optB88-vdW//rev-vdW-DF2 run on reaction RuO* → Ru* + O* on Ru/Si-terminated CsCl-type RuSi(110) (remark: the same calculation in rev-vdW-DF2 missed its lab check) finished: barrier height from the adsorbed reactant to the transition state = 0.60 eV